Calculated properties

Experiment gives ZnS (phase not stated) an ionisation energy of 7.5 eV (photothreshold). When the (10-10) 6H-zinc(II) sulfide surface (7.7 Å thin film) is calculated with LDA, the ionization energy is 5.07 eV. We ran LDA on a 2D form of claudetite (diarsenic trioxide) (P21/c, No. 14) (2-layer-thick film) and found that its ionization energy is 6.28 eV. When the (1 0 0) NaCuSe surface (P4/nmm, No. 129) (10.1 Å thin film) is calculated with HSE06, the ionization energy is 4.20 eV. We ran PBEsol on the (1 0 0) HInO2 surface (Pmn21, No. 31) (4.9 Å thin film) and found that its ionization energy is 6.12 eV. We ran PBE on the (11-20) GaAlN2 surface (P3m1, No. 156) (7.9 Å thin film) and found that its ionization energy is 5.67 eV. When the (11-20) CdHgZn3S5 surface (R3m, No. 160) (5.9 Å thin film) is calculated with HSE06, the ionization energy is 6.53 eV. When neutral V_S in a sheet of molybdenum(IV) sulfide (MoS2) (+1.2% in-plane biaxial strain, 36-atom supercell) is calculated with PBEsol, the ionization energy is 5.84 eV. When the (010) surface of monoclinic ZrO2 (P21/c) (5.2 Å film) is calculated with HSE06@PBE, the ionization energy is 5.07 eV. We ran PBE0@PBE on a 2D form of BiSbSeTe2 (R3m, No. 160) (2-layer-thick film) (remark: doubtful) and found that its ionization energy is 5.17 eV. When a 2D form of WMoO6 (Pmn21, No. 31) (2-layer-thick film) is calculated with r2SCAN, the ionization energy is 8.53 eV. When the (1 1 0) Rb2KScH6 surface (Fm-3m, No. 225) (13.0 Å thin film) is calculated with PBEsol, the ionization energy is 4.62 eV. When the (1 0 0) polar orthorhombic hafnium dioxide surface (Pca21, No. 29) (7.8 Å thin film) is calculated with PBEsol, the ionization energy is 7.23 eV. When the (11-20) surface of InScO3 (P3m1) (8.4 Å film) is calculated with r2SCAN, the ionization energy is 6.09 eV. When the (1 1 0) MoCoSi surface (F-43m, No. 216) (7.8 Å thin film) is calculated with PBEsol, the ionization energy is 4.83 eV. We ran PBEsol on the (11-20) surface of MgGePAs (R3m) (8.0 Å film) and found that its ionization energy is 4.84 eV. We ran HSE06 on a sheet of Hf3TiS8 (P2/m) (1 layer) and found that its ionization energy is 6.79 eV.